compound  symmetry  functional  free-carrier plasma energy without interband screening [eV]  energy of the lowest plasmon mode [eV]  plasmonic figure of merit −ε′/ε″ at 633 nm  opaque-surface solar absorptance α_sol [%]  light transmittance τ_v of a 10 nm layer [%]  absorptive part ε_2 of the interband dielectric function averaged from 800 to 2500 nm
cubic PdBi₃  Im3̄  r2SCAN+rVV10  3.61  13.06  0.45  35  23  52